Computed values

Calculations on the wurtzite GaAs(101̄0) surface (3.5 Å slab) with DFT-LDA yield an electron affinity (EA) of 3.7 eV. When GaAs (cubic, F-43m) is measured, the electron affinity is 4.07 eV. Calculations on an ultrathin sheet of ordered Sb₂Se₀.₅S₂.₅ (Cm) (3-layer stack) with r²SCAN+D4 (remark: doubtful) yield an electron affinity (EA) of 4.8 eV.